When PtMn₂W (#123) is calculated with PET-OMat-S (machine-learned potential), the c44 is 161.1 GPa, the VRH Poisson's ratio is 0.115, the polycrystalline longitudinal elastic wave velocity vl is 3.833 km s⁻¹, the polycrystalline shear wave velocity is 2.528 km s⁻¹ and the Debye temperature (elastic) is 344.5 K.
We ran HSE on Zn₃SeC₃ (#187) and found that its theoretical band gap Eg is 0.0 eV.